Computed values

r-BN (R3m), at 1.5 GPa
functional: DFT-HSE06
mean electron mass: 0.47 electron masses

monoclinic Zn2Si2As3Sb (C2)
functional: DFT-PBEsol
mean electron mass: 0.08 electron masses

tetragonal LaBi2O4Cl (P4/mmm)
functional: DFT-PBEsol
mean electron mass: 0.27 electron masses

tetragonal CaIn2O4 (I4/mmm)
functional: SCAN
mean electron mass: 0.23 electron masses

orthorhombic CH2ClI (Pna21), under biaxial strain of -1% in the (001) plane
functional: DFT (LDA)
mean electron mass: 1.48 electron masses

α-SnSe (Pnma), +3.38% shear strain between [010] and [001]
functional: vdW-DF2
mean electron mass: 0.22 electron masses

monoclinic Ba2SrO3 (C2/m), atomic ordering with C2 symmetry
functional: DFT-PBEsol
remark: doubtful
mean electron mass: 0.50 electron masses

alpha-AgGaO2 (R-3m), [0001] axis strained by +1.6%, remaining dimensions unchanged
functional: TASK
mean electron mass: 0.36 electron masses